The (100) face of Ga5P2As2Sb (space group C2, No. 5) (t_film = 4.5 Å) was studied in TM, where its calculated VBM–CBM gap equals 0.0 eV.